According to r²SCAN on r²SCAN+rVV10 geometries, a C atom (in a molecule with no bond to the surface; bonded to H, 2 C and Ru; C-C 1.41 to 1.42 Å, C-Ru 2.22 Å; one of 6 alike) of intact adsorbed (benzene)(1,3-cyclohexadiene)ruthenium on α-cristobalite SiO2(101) with 4.9 single silanols per nm² (coverage 0.61 per nm²) has a ground-state Bader charge of C of -0.09 e, a final-state partial charge on C from Bader analysis, including the charge of the core hole of -1.24 e, a screening electrons gained by the adsorbate with the core hole (Bader count, which overstates charge transfer) of 0.06 and a spread of the C 1s initial-state shifts across like atoms (highest minus lowest) of 0.23 eV.